Computed values

Q: What does DFT-PBE give for zinc-blende ScN?
A: The computed smallest direct gap is 2.417 eV.
As measured, ScN (rock-salt, Fm-3m) has a smallest direct gap of 2.1 eV.

Q: What does GW (G0W0 from PBE) give for Sn₂GeSiO₈ (space group Cmmm) (under uniaxial strain of +1.2% in the [001] direction)?
A: The computed smallest direct gap is 3.088 eV.